According to the study of a defect (r2SCAN+rVV10, against HSE06's band edges), the hydrogen interstitial (H(i)) in monoclinic copper germanium sulfide (Cc, No. 9) has an E_form (mid-gap Fermi level, growth conditions favoring the defect) of 1.71 eV.

According to DFT-r2SCAN, the lithium actinium indium selenide Li2AcInSe4 (Ama2, No. 40) has a donor level depth EC − ED (hydrogenic model) of 76.6 meV, a donor Bohr radius of 7.5 Å and a static dielectric constant for point-charge screening of 13.2.

At the r2SCAN+U level, Y4V3SiO16 (C222) shows a shear modulus of 51 GPa and an E of 137 GPa.

At the DFT-r2SCAN level, the (001) surface of WFe39Co2Si12As4 (Cmm2, No. 35) (slab: large) shows a meta-GGA (r2SCAN) adsorption energy for *H of -0.77 eV, a meta-GGA (r2SCAN) adsorption energy for *S of -1.30 eV and an E_ads(H) − E_ads(S) (r2SCAN) of 0.53 eV.

At the DFT-r2SCAN level, the (010) surface of titanium tin osmium oxide Ti15Sn4OsO40 (P-1, No. 2) shows a γ_surf of 1.05 J m-2.

According to HSE06, as a correction to r2SCAN+rVV10, the (010) surface of sodium silver fluoride NaAgF4 (Cmc2_1, No. 36) has an IP (HSE06) of 10.22 eV and an EA (HSE06, most stable surface) of 6.63 eV.

According to DD-r2SCANH with spin-orbit coupling, Na2Cu2MgZnTe4 (Pm, No. 6) has a calculated band gap of 1.64 eV.

At the DFT-r2SCAN level, calcium metaborate(II) shows a heat of formation of -2.93 eV/atom. When CaB2O4 (Pbcn) is measured, the formation enthalpy is -2030.9 kJ/mol (single crystal, 298 K).

At the band alignment in G0W0 (on r2SCAN's bands) level, the (001) surface of LiPtAsS2 (P2_1, No. 4) (against: InP) (remark: about 0.8 eV less on a face of like energy) shows an ionization energy (G0W0) of 6.68 eV, an EA (G0W0) of 4.12 eV and an Ev(InP) − Ev (G0W0, lowest-energy facet) of 0.69 eV.

At the r2SCAN+rVV10 level, Rb2HgBe15NiHf16Te16 (P1, No. 1) shows a theoretical density of 7.60 g cm⁻³, a cohesive energy of the solid of 4.83 eV/atom and a density of states at the Fermi level of 0.24 per eV per atom.

According to DFT-r2SCAN, the (11-20) surface of Zr3N4 (P63/m) (remark: may be polar) has a γ_surf of 1.99 J m-2.

According to DFT-r2SCAN, Nb9O (Im-3m) has a theoretical density of 8.36 g cm⁻³, an energy above the convex hull of competing phases of 37 meV/atom, a cohesive energy of the solid of 6.48 eV/atom and a density of states at the Fermi level of 1.12 per eV per atom.